- MnFeRh4Ga2 in P4/mmm: r²SCAN zz component of the Rh electric-field-gradient tensor in its principal axis system 1.05 ×10²¹ V/m², Rh-site field-gradient asymmetry parameter 0.99
- SrRuO4Cl in P-1: r²SCAN zz component of the Sr electric-field-gradient tensor in its principal axis system -2.20 ×10²¹ V/m², Sr-site field-gradient asymmetry parameter 0.55, magnitude of CQ(Sr) 16.2 MHz, highest-frequency Sr NQR line 2.64 MHz, zz component of the Ru electric-field-gradient tensor in its principal axis system -12.0 ×10²¹ V/m², Ru-site field-gradient asymmetry parameter 0.36
- LiLa(CN₂)₂ in P2₁/m, #11: r²SCAN zz component of the Li electric-field-gradient tensor in its principal axis system 0.138 ×10²¹ V/m², Li-site field-gradient asymmetry parameter 0.57, magnitude of CQ(Li) 0.133 MHz, highest-frequency Li NQR line 0.070 MHz, zz component of the La electric-field-gradient tensor in its principal axis system 12.3 ×10²¹ V/m², La-site field-gradient asymmetry parameter 0.28
- YZn₂Si₂ in I4/mmm, #139: r²SCAN zz component of the Si electric-field-gradient tensor in its principal axis system 2.73 ×10²¹ V/m², Si-site field-gradient asymmetry parameter 0.00
- Sr₂Cu₄AuSb₃ in P-4m2, #115: r²SCAN zz component of the Sr electric-field-gradient tensor in its principal axis system 1.06 ×10²¹ V/m², Sr-site field-gradient asymmetry parameter 0.20, magnitude of CQ(Sr) 7.78 MHz, highest-frequency Sr NQR line 1.29 MHz
- Rb₂BiWO₄(PO₄) in Ibca, #73: r²SCAN zz component of the Rb electric-field-gradient tensor in its principal axis system -5.43 ×10²¹ V/m², Rb-site field-gradient asymmetry parameter 0.50, magnitude of CQ(Rb) 17.5 MHz, highest-frequency Rb NQR line 9.12 MHz, zz component of the Bi electric-field-gradient tensor in its principal axis system -5.46 ×10²¹ V/m², Bi-site field-gradient asymmetry parameter 0.91
- Ca₄Bi₂O₉ in P-3c1, #165: r²SCAN zz component of the Bi electric-field-gradient tensor in its principal axis system 13.5 ×10²¹ V/m², Bi-site field-gradient asymmetry parameter 0.00, magnitude of CQ(Bi) 138 MHz, highest-frequency Bi NQR line 23.0 MHz
- Tb₂Au₂In in P4/mbm, #127: r²SCAN zz component of the In electric-field-gradient tensor in its principal axis system 6.94 ×10²¹ V/m², In-site field-gradient asymmetry parameter 0.00, magnitude of CQ(In) 130 MHz, highest-frequency In NQR line 21.6 MHz